{"compound": "SRO", "space_group": "I4/mcm", "system": "+3.6% uniaxial deformation along [100]", "method": "MACE-MPA-0 (machine-learned potential)", "energy relative to the unstrained cell [meV/atom]": 6.413, "uniaxial stress, positive in tension [GPa]": 4.607}
{"compound": "CuZr", "space_group": "Cm", "system": "-1% biaxial strain in the (010) plane", "method": "EAM (force field)", "remark": "doubtful: it relaxed to a cell whose proportions differ from the given one's by over 8%", "energy relative to the unstrained cell [meV/atom]": 1.790, "mean in-plane stress, positive in tension [GPa]": -1.582}
{"compound": "27R-SiC", "space_group": "R3m", "system": "+1.2% uniaxial strain along [1-100]", "method": "DFT (PBEsol)", "energy relative to the unstrained cell [meV/atom]": 2.054, "uniaxial stress, positive in tension [GPa]": 5.522}
{"compound": "N2 O1 Ti1 Zr1", "space_group": "Cm", "system": "-0.8% uniaxial deformation along [100]", "method": "MACE-MPA-0 (machine-learned potential)", "energy relative to the unstrained cell [meV/atom]": 0.197, "uniaxial stress, positive in tension [GPa]": -0.676}